r²SCAN+rVV10//rev-vdW-DF2 predicts that splitting of Ru(CH2CHCHCH2)(CO)* into co-products Ru(CH2CHCHCH2)* and CO* on the (0001) face of ruthenium (remark: the same calculation in rev-vdW-DF2 missed its lab check) has an Ea from the adsorbed reactant of 0.84 eV.

r²SCAN+rVV10//rev-vdW-DF2 gives the surface reaction C2H6_ads → C2H5_ads + H_ads on single-crystal Mo(321) (remark: the same calculation in rev-vdW-DF2 missed its lab check) an Ea from the adsorbed reactant of 0.42 eV and a TS energy vs. gas-phase reactant of -0.08 eV.

rev-vdW-DF2 gives dissociation of adsorbed CF2C(O)CHC(CF3)O into CF3CCHC(CF2)O* and O* on Al-terminated θ-CuAl2(001) (remark: this method missed its lab check; further bonds break past the saddle) an Ea from the adsorbed reactant of 0.27 eV.

optB88-vdW//rev-vdW-DF2 predicts that the surface reaction NH3_ads → NH2_ads + H_ads on single-crystal Rh(111) (remark: the same calculation in rev-vdW-DF2 missed its lab check) has an Ea from the adsorbed reactant of 1.42 eV and a TS energy vs. gas-phase reactant of 0.29 eV.

optB88-vdW//rev-vdW-DF2 gives cyclo[CH2CH2CH2CH2CH2]* → cyclo[CH2CH2CH2CH2CH]* + H* on Ir(211) (remark: the same calculation in rev-vdW-DF2 missed its lab check) an Ea from the adsorbed reactant of 0.48 eV and a TS energy vs. gas-phase reactant of -0.33 eV.

RPBE//rev-vdW-DF2 predicts that the reaction SiBr2I2* → SiBrI2* + Br* on Si-terminated C49-TiSi2(021) (axes a < c < b) (remark: the path may rise further; only an estimate, as no saddle converged; the reactant is unbound in this method, so this means little) has an Ea from the adsorbed reactant of 0.22 eV.

RPBE//rev-vdW-DF2 gives the elementary step CH2CCH* → CHCCH* + H* on Si-terminated MoSi2(10-11) (hexagonal phase) an Ea from the adsorbed reactant of 0.69 eV.

rev-vdW-DF2 predicts that the elementary step CHCHCHCHC* → CHCHCH* + CHC* on NiAl(110) with mixed Al/Ni termination (remark: this method missed its lab check) has an Ea from the adsorbed reactant of 1.30 eV.

optB88-vdW//rev-vdW-DF2 gives the reaction Al(Me-amd)Cl2* → Al(Me-amd)Cl* + Cl* on Al/Sc-terminated Al3Sc(111) (Me-amd: N,N'-dimethylacetamidinate) (remark: the same calculation in rev-vdW-DF2 missed its lab check; a pose with a barely broken bond is lower; an earlier saddle may be higher; the top lies below the separated reactants or products) an Ea from the adsorbed reactant of -0.06 eV.

optB88-vdW//rev-vdW-DF2 predicts that the dissociation of adsorbed HBr into adsorbed Br and H on the Al-terminated γ-TiAl(110) surface (remark: the same calculation in rev-vdW-DF2 missed its lab check) has an Ea from the adsorbed reactant of 0.02 eV and a TS energy vs. gas-phase reactant of -0.29 eV.

r²SCAN+rVV10//rev-vdW-DF2 gives the splitting of adsorbed Al(CH3CH(CH2)CH3)2F into surface-bound Al(CH3CH(CH2)CH3)2 and one fluorine adatom on the aluminum-terminated (110) face of Al3Ta (remark: the same calculation in rev-vdW-DF2 missed its lab check; the top lies below the separated reactants or products) an Ea from the adsorbed reactant of 0.81 eV and a TS energy vs. gas-phase reactant of -1.35 eV.

r²SCAN+rVV10//rev-vdW-DF2 gives splitting of CH3C(CH3)NC(CH3)(O)O* into co-products CH3C(CH3)N* and CH3C(O)O* on the (111) face of copper (remark: the same calculation in rev-vdW-DF2 missed its lab check) an Ea from the adsorbed reactant of 0.26 eV.

r²SCAN+rVV10//rev-vdW-DF2 gives H atom transfer from adsorbed CH2CH to the Si-terminated CoSi2(111) surface, leaving CH2C* (remark: the same calculation in rev-vdW-DF2 missed its lab check) an Ea from the adsorbed reactant of 1.29 eV.

r²SCAN+rVV10//rev-vdW-DF2 gives the reaction SiBrCl2* → SiCl2* + Br* on Si-terminated TaSi2(10-12) (remark: the same calculation in rev-vdW-DF2 missed its lab check) an Ea from the adsorbed reactant of 0.18 eV.

optB88-vdW//rev-vdW-DF2 predicts that the surface reaction HN(CH3)2_ads → CH3NHCH2_ads + H_ads on single-crystal Co(0001) (remark: the same calculation in rev-vdW-DF2 missed its lab check) has an Ea from the adsorbed reactant of 0.96 eV and a TS energy vs. gas-phase reactant of -0.19 eV.

optB88-vdW//rev-vdW-DF2 gives the elementary step SiBr3CH3* + * → SiBr3* + CH3* on Si-terminated NbSi2(10-12) (remark: the same calculation in rev-vdW-DF2 missed its lab check; only an estimate, as no saddle converged; further bonds break past the saddle) an Ea from the adsorbed reactant of 1.33 eV and a TS energy vs. gas-phase reactant of 0.76 eV.

optB88-vdW//rev-vdW-DF2 gives the elementary step Co(CO)(NO)* → Co(NO)* + CO* on CoAl(110) with mixed Al/Co termination (remark: the same calculation in rev-vdW-DF2 missed its lab check) an Ea from the adsorbed reactant of 0.28 eV.

optB88-vdW//rev-vdW-DF2 predicts that the reaction Ta(HF)(NH)F3* → Ta(NH)F3* + HF* on N-terminated ε-TaN(10-11) (remark: the same calculation in rev-vdW-DF2 missed its lab check; a reactant or product has no intact minimum) has an Ea from the adsorbed reactant of 0.73 eV.

r²SCAN+rVV10//rev-vdW-DF2 predicts that H atom transfer from adsorbed CH3CH(CH3)CH3 to the Al-terminated Al3Ti(110) surface, leaving CH3CH(CH2)CH3* (remark: the same calculation in rev-vdW-DF2 missed its lab check) has an Ea from the adsorbed reactant of 1.74 eV and a TS energy vs. gas-phase reactant of 1.41 eV.

optB88-vdW//rev-vdW-DF2 gives the elementary step SiH3SiHSiH3* + * → SiH3SiH* + SiH3* on Si-terminated Mo3Si(110) (remark: the same calculation in rev-vdW-DF2 missed its lab check; an adsorbate has partly split) an Ea from the adsorbed reactant of 0.39 eV.

rev-vdW-DF2 gives H atom transfer from adsorbed CH2CH to the Al-terminated RuAl(100) surface, leaving C2H2* (remark: this method missed its lab check) an Ea from the adsorbed reactant of 1.08 eV.

RPBE//rev-vdW-DF2 predicts that the elementary step MoO(NH)Cl2* → MoOCl2* + NH* on the Mo/N termination of β-Mo2N(001) has an Ea from the adsorbed reactant of 1.48 eV.

rev-vdW-DF2 gives the fragmentation of surface-bound CHCHCCH into CHCHC and CH adsorbates on NiSi(010) (Ni and Si in the terminating layer, unit cell edges b < a < c) (remark: this method missed its lab check; a much lower path may exist) an Ea from the adsorbed reactant of 1.78 eV.

rev-vdW-DF2 predicts that the reaction WI3* → WI2* + I* on W(110) (remark: this method missed its lab check; a bond is so stretched that an adsorbate may be little more than its pieces) has an Ea from the adsorbed reactant of 0.25 eV.

r²SCAN+rVV10//rev-vdW-DF2 gives the elementary step Ti(NH)I2* → TiNI2* + H* at the N/Ti-terminated (100) surface of TiN (remark: the same calculation in rev-vdW-DF2 missed its lab check) an Ea from the adsorbed reactant of 1.25 eV.